Calculated properties

[r²SCAN] MgPd2In (space group No. 63): real part of the dielectric constant at a wavelength of 633 nm = -8.2, ε2 at 633 nm = 4.4